formula & space group & theory & result \\
\hline
MoRu5 & Cm & r2SCAN meta-GGA & mean Bader charge (Mo) 0.73 e; mean Bader charge (Ru) -0.15 e \\
monoclinic Au₁₁InY & C2/m, #12 & r2SCAN meta-GGA & mean Bader charge (Y) 1.96 e; mean Bader charge (Au) -0.26 e; mean Bader charge (In) 0.92 e \\
triclinic AgCuPd₃ & P-1, #2 & r2SCAN meta-GGA & mean Bader charge (Pd) -0.13 e; mean Bader charge (Cu) 0.26 e; mean Bader charge (Ag) 0.12 e \\
Ca2IrZn & R3m & r2SCAN+rVV10 & mean Bader charge (Ca) 1.16 e; mean Bader charge (Ir) -2.13 e; mean Bader charge (Zn) -0.19 e \\